Calculated properties

Cu₂O(100) with 5.6×10¹⁴ cm⁻² bridging OH (copper native oxide model), reaction Ru(EtCp)2 → Ru(EtCp)* + EtCp* (Ru(EtCp)2 = bis(ethylcyclopentadienyl)ruthenium), A = 1.43 nm² per cell
functional: optB88-vdW//r2SCAN+rVV10
remark: r2SCAN+rVV10 missed its lab check on barriers; the saddle may be that of another motion
activation barrier (from the adsorbed state): 3.30 eV
transition-state energy (relative to the separated reactants): 2.13 eV